Calculated properties

Na$_2$TaVSe$_4$(11-20) (P-6m2, hexagonal), 3.5 Å thick film by PBEsol+SOC => total magnetic moment per atom 0.3 μB per atom
Fe, (0001) film, about 8 Å thick, with In for the outermost Fe by DFT-PBEsol (remark: doubtful) => total magnetic moment per atom 0.4 μB per atom
CrCu$_8$(110) (I4/mmm, tetragonal), 10.8 Å thick film by DFT-PBEsol => total magnetic moment per atom 0.4 μB per atom
Pt$_4$Co (I4/m, tetragonal) by DFT-PBEsol => total magnetic moment per atom 0.6 μB per atom
Co$_2$PtNi$_3$ (Amm2, orthorhombic) by DFT-HSE06 => total magnetic moment per atom 1.1 μB per atom
IrCo, (010)-oriented slab, t$_{film}$ ≈ 8 Å, surface ∥ parent {0001}_hex by DFT-r2SCAN => total magnetic moment per atom 1.2 μB per atom
MgNbCo$_2$(110) (P4/mmm, tetragonal), 8.6 Å thick film by DFT-r2SCAN => total magnetic moment per atom 0.3 μB per atom
TbGa$_2$ (P6/mmm, hexagonal) by HISS => total magnetic moment per atom 2.1 μB per atom
MnZrS$_3$(001) (P2$_1$/m, monoclinic), 14.4 Å thick film by DFT (LDA) => total magnetic moment per atom 1.0 μB per atom
Mn$_2$Co$_3$Si(010) (Cmmm, orthorhombic), 11.9 Å thick film by DFT-HSE06 => total magnetic moment per atom 1.8 μB per atom
Mn12Ge2SnSi (Fm-3) by r2SCAN+rVV10 => total magnetic moment per atom 2.8 μB per atom
Fe$_3$Ir$_3$Co$_8$ (Cmmm, orthorhombic) by DFT-r2SCAN => total magnetic moment per atom 1.8 μB per atom
Ca$_2$VO$_4$(010) (Pbam, orthorhombic), 13.7 Å thick film by DFT-HSE06 => total magnetic moment per atom 0.1 μB per atom
clinopyroxene CaFeGe$_2$O$_6$ by TM => total magnetic moment per atom 0.4 μB per atom
FePbO$_3$ (R-3, rhombohedral) by TASK => total magnetic moment per atom 0.8 μB per atom
MnSn(10-10) (P6/mmm, hexagonal), 16.9 Å thick film by DFT-r2SCAN => total magnetic moment per atom 1.5 μB per atom
MnFeS$_3$(010) (P2$_1$/m, monoclinic), 6.5 Å thick film by HSEsol => total magnetic moment per atom 1.0 μB per atom
Ru$_2$Ni$_3$Cu$_2$ (R3m, rhombohedral) by DFT-PBEsol (remark: doubtful) => total magnetic moment per atom 0.1 μB per atom
Fe$_8$Pt(100) (I4/mmm, tetragonal), 4.3 Å thick film by DFT-HSE06 => total magnetic moment per atom 2.8 μB per atom
PtNi$_2$Cu$_3$(010) (Cm, monoclinic), 7.8 Å thick film by HSE03 => total magnetic moment per atom 0.3 μB per atom
FeIr$_2$Rh (Pmm2, orthorhombic) by optB88-vdW (remark: not the ground state) => total magnetic moment per atom 0.6 μB per atom
LaFe (R-3m), (11-20) surface, 3.9 Å film by DFT-r2SCAN => total magnetic moment per atom 0.8 μB per atom
Co$_2$Pt$_3$NiAu$_2$ (P-1, triclinic) by DFT-HSE06 => total magnetic moment per atom 0.7 μB per atom
monoclinic K2IrCl2Br4 (C2/m), (001) surface, 5.8 Å film by DFT-r2SCAN => total magnetic moment per atom 0.1 μB per atom